Task: estimate the r2SCAN+U result for Ca2CrO6Re (P21/c).
Answer: magnetization M 0.10 Bohr magnetons per atom

Task: estimate the r2SCAN+rVV10 result for K3NpSb2Se6 (C2/m).
Answer: magnetization M 0.00 Bohr magnetons per atom

Task: estimate the r2SCAN+SOC result for La2Se4Sr (Cmcm).
Answer: spin-splitting energy ΔE (VB) 0.00 meV, valence-band spin-splitting coefficient α 0.00 eV Å, magnitude of the conduction-band spin splitting 0.00 meV and coefficient α of the linear-in-k spin splitting in the conduction band 0.00 eV Å

Task: estimate the r2SCAN result for the 119Sn Mössbauer effect in F4Sn (I41/amd).
Answer: tin isomer shift referenced to SnO2 or CaSnO3 -0.32 mm/s, QS(Sn) -1.24 mm/s, main component Vzz of the EFG tensor at Sn 14.9 ×10²¹ V/m² and EFG asymmetry (Sn) 0.00